Calculated properties

crystal & case & functional & remark & E_vac(modified) − E_vac(unmodified), each relative to the potential deep in the slab [eV] \\
\hline
reconstructed clean β-Si3N4(0001) surface after replacement of 2.0 N atoms per nm² with 3 F each & periodic surface cell, 1.50 nm² in area & r2SCAN+rVV10 & a rebuilt layer, which a real surface needn't reach & 0.74 \\
hydroxylated m-HfO2(001) (7.6 bridging OH/nm²) after adsorption of 5.7 HCl/nm² & periodic surface cell, 1.05 nm² in area & HSE06//r2SCAN+rVV10 & a rebuilt layer, which a real surface needn't reach & 1.84 \\
HF-adsorbed Si(100) (θ = 1.7 HF/nm², clean starting surface: p(2×2), buckled dimers) & periodic surface cell, 1.18 nm² in area & rev-vdW-DF2//r2SCAN+rVV10 & r2SCAN+rVV10 missed its lab check on level shifts & 0.23 \\
restructured a-SiO2 terminated by free OH after adsorption of 4.1 HF molecules per nm² & periodic surface cell, 1.45 nm² in area & RPBE//r2SCAN+rVV10 & a rebuilt layer, which a real surface needn't reach; one patch of a glass that a learned potential made & 0.15 \\